compound & system & theory & remark & result \\
\hline
a-HfO2 (6.7 OH/nm²) & reaction HfCl4 → HfCl3* + Cl* at a full inhibitor layer of octylphosphonic acid (bound by OctPO3H2 + OH* → PC8H17O3* + H* + H2O; 5.0 per nm²), cell footprint 1.19 nm², gas pressure set to 10 Pa & transition-state theory on ωB97M-V//r2SCAN+rVV10 & not checked against measurements; from a constrained structure, not a true saddle; one patch of a glass that a learned potential made; the reference layer relaxed to a lower form; with estimated vibrations & decadic logarithm of the rate coefficient in s⁻¹ for reaction out of the adsorbed state at 250 °C -15.3 \\
TiN (100), bare & MoO2Cl2 adsorbed on a full inhibitor layer of hexanethiol (bound by HexSH → C6H13S* + ½ H2; 5.6 per nm²), A = 1.78 nm² per cell & r2SCAN+rVV10 & its electronic state is in doubt & shortest distance from the molecule's Mo to an inhibitor's H 2.96 Å; precursor Mo height above the top non-hydrogen atom of the undisturbed layer 3.1 Å \\
bare tantalum(110) & MoF6 adsorbed, A = 1.23 nm² per cell & transition-state theory on optB88-vdW//r2SCAN+rVV10 & not checked against measurements; the adsorbed molecule has a nearly broken bond & Ea(molecular desorption, 250 °C) in the Arrhenius rate law 3.33 eV; common logarithm of k_des in s⁻¹ for the molecularly adsorbed species leaving intact at 150 °C -24.2; common logarithm of k_des in s⁻¹ for the molecularly adsorbed species leaving intact at 250 °C -16.6; common logarithm of k_des in s⁻¹ for the molecularly adsorbed species leaving intact at 350 °C -11.4; common logarithm of k_des in s⁻¹ for the molecularly adsorbed species leaving intact at 450 °C -7.8 \\
bare copper(111) & reaction Ru(chd)(CO)3 → Ru(CO)3* + chd* (Ru(chd)(CO)3 = tricarbonyl(1,3-cyclohexadiene)ruthenium) at a full inhibitor layer of acetylacetone (enol) (bound by Hacac → C5H7O2* + ½ H2; 2.7 per nm²), less one molecule per cell,, cell footprint 1.48 nm², gas pressure set to 10 Pa & transition-state theory on rev-vdW-DF2//r2SCAN+rVV10 & not checked against measurements; a by-product's leaving isn't counted; a higher saddle may lie on the way; the inhibitors move aside, over an unknown barrier; the product can fall back, so it assumes a further step that takes 1 s; with estimated vibrations & log10 of the net rate per site in s⁻¹ at 150 °C, for this reaction in the absence of competing ones -5.6; log10 of the net rate per site in s⁻¹ at 250 °C, for this reaction in the absence of competing ones -7.0; log10 of the net rate per site in s⁻¹ at 350 °C, for this reaction in the absence of competing ones -7.9 \\
a-Si3N4 with 4.3 F/nm² and 4.3 NH/nm² & reaction N-H* + Hf(OtBu)4 → N-Hf(OtBu)3* + tBuOH (Hf(OtBu)4 = tetrakis(tert-butoxo)hafnium), cell footprint 1.16 nm², gas pressure set to 10 Pa & transition-state theory on HSE06-D3(BJ)//r2SCAN+rVV10 & r2SCAN+rVV10 missed its lab check on sticking probabilities; crowded by its periodic images; its edge-sharing tetrahedra may be unusually reactive; one patch of a glass that a learned potential made; the slab has a lower form & activation energy of the reaction from the adsorbed state, from the local Arrhenius slope at 250 °C 0.64 eV; decadic logarithm of the rate coefficient in s⁻¹ for reaction out of the adsorbed state at 250 °C 5.2; base-10 logarithm of the reverse rate coefficient in s⁻¹ at 250 °C 5.8; log10 of the fraction of impinging molecules that react at 250 °C -3.2 \\
amorphous SiO2 with 4.1 OH per nm² & MoO2Cl2 adsorbed on a full inhibitor layer of benzoic acid (bound by PhCOOH + OH* → C7H5O2* + H2O; 3.4 per nm²), 1.45 nm² cell, gas at 10 Pa & transition-state theory on rev-vdW-DF2//r2SCAN+rVV10 & not checked against measurements; one patch of a glass that a learned potential made; the slab has a lower form; with estimated vibrations & base-10 logarithm of the equilibrium fractional coverage of the intact adsorbate at 400 °C, without reactions -10.7 \\
bare tungsten(110) & dicarbonyl(methylcyclopentadienyl)(nitrosyl)molybdenum adsorbed on a full inhibitor layer of aniline (bound by aniline → C6H6N* + ½ H2; 2.7 per nm²), less one molecule per cell,, cell footprint 1.48 nm², gas pressure set to 10 Pa & transition-state theory on r2SCAN+rVV10 & not checked against measurements; with estimated vibrations & base-10 logarithm of the equilibrium fractional coverage of the intact adsorbate at 250 °C, without reactions -6.2 \\
bare Ru(0001) & reaction [C6H6N]* + Al(iBu)3 → iBu* + [C6H6N]Al(iBu)2* (Al(iBu)3 = triisobutylaluminium) at a full inhibitor layer of aniline (bound by aniline → C6H6N* + ½ H2; 1.9 per nm²), 1.57 nm² cell & r2SCAN+rVV10 & an unconfirmed saddle & d(Al–N) of the reacting pair at the TS 1.93 Å; d(Al–C) of the reacting pair at the TS 2.32 Å; d(C–Ru) of the reacting pair at the TS 2.31 Å \\
amorphous MoO3 with 4.1 OH per nm² (a model of molybdenum's native oxide) & reaction [C2H3O2]* + MoO2Cl2 → Cl* + [C2H3O2]MoO2Cl* at a full inhibitor layer of acetic acid (bound by AcOH + OH* → C2H3O2* + H2O; 4.1 per nm²), less one molecule per cell,, 1.46 nm² cell, gas at 10 Pa & transition-state theory on rev-vdW-DF2//r2SCAN+rVV10 & not checked against measurements; a structure isn't fully relaxed; from a constrained structure, not a true saddle; one patch of a glass that a learned potential made; the reference layer relaxed to a lower form; with estimated vibrations & decadic logarithm of the rate coefficient in s⁻¹ for reaction out of the adsorbed state at 400 °C 8.9 \\
Si0.5Ge0.5(100), with OH on each dimer's Si and H on its Ge, on alternate sides of the row & reaction O-[C3H9Si]* + Ru(EtCp)2 → O-Ru(EtCp)* + [C3H9Si]EtCp (Ru(EtCp)2 = bis(ethylcyclopentadienyl)ruthenium) at a full inhibitor layer of (dimethylamino)trimethylsilane (bound by SiMe3(NMe2) + H* → SiC3H9* + C2H7N; 3.3 per nm²), less one molecule per cell,, 1.22 nm² cell, gas at 10 Pa & transition-state theory on optB88-vdW//r2SCAN+rVV10 & not checked against measurements; from a constrained structure, not a true saddle; one random arrangement of the alloy; with estimated vibrations & decadic logarithm of the rate coefficient in s⁻¹ for reaction out of the adsorbed state at 250 °C -38.0 \\
bare rhodium(111) & full inhibitor layer of butanethiol (bound by BuSH → C4H9S* + ½ H2), surface cell area 0.99 nm², 7.0 molecules nm⁻² & optB88-vdW//r2SCAN+rVV10 & r2SCAN+rVV10 missed its lab check on layers' densities and losses; its electronic state is in doubt & total reaction energy of the layer divided by its number of molecules -1.72 eV \\
H/4H-SiC(0001) (one H on every first-layer Si) & tricarbonyl(trimethylenemethane)ruthenium adsorbed, cell footprint 0.98 nm², gas pressure set to 10 Pa & transition-state theory on HSE06-D3(BJ)//r2SCAN+rVV10 & not checked against measurements; on the hexagonally stacked one of this polytype's two terraces & base-10 logarithm of the equilibrium fractional coverage of the intact adsorbate at 250 °C, without reactions -9.3 \\
amorphous Al2O3 with 7.2 OH per nm² & reaction O-H* + WF6 → O-WF5* + HF at a full inhibitor layer of (dimethylamino)trimethylsilane (bound by SiMe3(NMe2) + H* → SiC3H9* + C2H7N; 2.7 per nm²), less one molecule per cell,, 1.11 nm² cell & r2SCAN+rVV10 & one patch of a glass that a learned potential made; the slab has a lower form & net Bader charge of the reacting W atom at the TS 3.41 e \\
Mo(110) + (2×1)-O(3-fold hollow) at θ = 1/2 & tricarbonyl(trimethylenemethane)ruthenium adsorbed on a full inhibitor layer of butanethiol (bound by BuSH → C4H9S* + ½ H2; 5.0 per nm²), A = 1.82 nm² per cell & r2SCAN+rVV10 & - & shortest distance from the molecule's C to an inhibitor's H 2.54 Å; precursor Ru height above the top non-hydrogen atom of the undisturbed layer 1.9 Å; Bader net charge of the adsorbate 0.00 e \\
bare Co(0001) & reaction Hf(NEtMe)4 → C12H31HfN4* + H* (by C-H scission; Hf(NEtMe)4 = tetrakis(ethylmethylamido)hafnium), 1.47 nm² cell & r2SCAN+rVV10 & - & net Bader charge of the reacting Co atom at the TS 0.07 e; net Bader charge of the reacting C atom at the TS 0.27 e; net Bader charge of the reacting H atom at the TS -0.15 e \\
Si(100)-(2×1) surface with one OH and one H per dimer and all OH groups aligned on one side of the row & reaction O-H* + Hf(MeCp)2Me(OMe) → O-Hf(MeCp)2(OMe)* + CH4 (Hf(MeCp)2Me(OMe) = methoxo(methyl)bis(methylcyclopentadienyl)hafnium), cell footprint 1.18 nm², gas pressure set to 10 Pa & transition-state theory on optB88-vdW//r2SCAN+rVV10 & r2SCAN+rVV10 missed its lab check on sticking probabilities; with estimated vibrations & log10 of the net rate per site in s⁻¹ at 150 °C, for this reaction in the absence of competing ones 0.8; log10 of the net rate per site in s⁻¹ at 250 °C, for this reaction in the absence of competing ones -0.4; log10 of the net rate per site in s⁻¹ at 350 °C, for this reaction in the absence of competing ones -1.2; log10 of the net rate per site in s⁻¹ at 450 °C, for this reaction in the absence of competing ones -1.8 \\
NiAl (110), bare & methoxo(methyl)bis(methylcyclopentadienyl)hafnium adsorbed, A = 0.92 nm² per cell & r2SCAN+rVV10 & - & d_min(O_molecule–Al_surface) 1.96 Å; largest Hf-O bond stretch on adsorption 11 %; Bader net charge of the adsorbate -0.20 e \\
hydroxylated hexagonal La2O3(0001) slab with a surface OH concentration of 10.0 nm⁻² & reaction O-H* + Ru(EtCp)2 → O-Ru(EtCp)* + EtCpH (Ru(EtCp)2 = bis(ethylcyclopentadienyl)ruthenium) at a full inhibitor layer of butanethiol (bound by BuSH + OH* → C4H9S* + H2O; 5.8 per nm²), less one molecule per cell,, A = 1.20 nm² per cell & HSE06-D3(BJ)//r2SCAN+rVV10 & not checked against measurements; from a constrained structure, not a true saddle; the slab has a lower form; the surface has many forms, and lower ones may exist & transition-state energy relative to the separated reactants 6.40 eV; activation energy from the adsorbed state 7.20 eV; TS energy on the inhibited surface relative to that on the uninhibited surface, each at its best site 5.08 eV \\
disordered RuO2 layer on Ru(0001), with 3.8 OH per nm² (a model of ruthenium's native oxide) & tetrakis(dimethylamido)molybdenum adsorbed, 1.57 nm² cell & r2SCAN+rVV10 & includes a change of the surface's moments; includes a rearrangement of the surface; one patch of a glass that a learned potential made & d_min(Mo_molecule–O_surface) 2.01 Å; d_min(N_molecule–Ru_surface) 2.09 Å; largest Mo-N bond stretch on adsorption 15 %; Bader net charge of the adsorbate 1.19 e \\
hydroxylated (0001) face of hexagonal wurtzite ZnO with OH in bridging positions at 5.6 groups per nm² & Mo(CO)6 adsorbed, A = 1.08 nm² per cell & transition-state theory on HSE06-D3(BJ)//r2SCAN+rVV10 & not checked against measurements; the polar slab has an unscreened field & Ea(molecular desorption, 250 °C) in the Arrhenius rate law 0.51 eV; common logarithm of k_des in s⁻¹ for the molecularly adsorbed species leaving intact at 150 °C 10.8; common logarithm of k_des in s⁻¹ for the molecularly adsorbed species leaving intact at 250 °C 12.0; common logarithm of k_des in s⁻¹ for the molecularly adsorbed species leaving intact at 350 °C 12.7 \\
amorphous Ta2O5 surface with an OH density of 4.7 nm⁻² and chemisorbed O-Ru(EtCp)* formed when Ru(EtCp)(NC4H4) reacts at O-H* and releases pyrrole & reaction Ru(EtCp)* + H2 → RuH* + EtCpH, A = 1.27 nm² per cell & r2SCAN+rVV10 & one patch of a glass that a learned potential made; the slab has a lower form & dTS(H–C) of the bond formed in the reaction 1.10 Å; dTS(Ru–H) of the bond formed in the reaction 1.55 Å; H-H separation in the transition state, bond broken in the reaction 2.73 Å; smallest of the 5 scissile ruthenium–carbon bond distances at the transition state 2.11 Å; longest of the 5 scissile Ru–C bond lengths in the TS geometry 2.46 Å; minimum possible magnitude of the transition state's imaginary frequency 35 cm^-1 \\
bare platinum(111) & reaction [C4H9O3P]H* + Hf(NMe2)4 → [C4H9O3P]Hf(NMe2)3* + HNMe2 (Hf(NMe2)4 = tetrakis(dimethylamido)hafnium) at a full inhibitor layer of butylphosphonic acid (bound by BuPO3H2 → PC4H10O3* + ½ H2; 4.8 per nm²), cell footprint 1.67 nm², gas pressure set to 10 Pa & transition-state theory on r2SCAN+rVV10 & not checked against measurements; a chelated product may be lower; an upper limit; with estimated vibrations & log10 of the net rate per site in s⁻¹ at 150 °C, for this reaction in the absence of competing ones 4.1; log10 of the net rate per site in s⁻¹ at 250 °C, for this reaction in the absence of competing ones 4.1; log10 of the net rate per site in s⁻¹ at 350 °C, for this reaction in the absence of competing ones 4.0 \\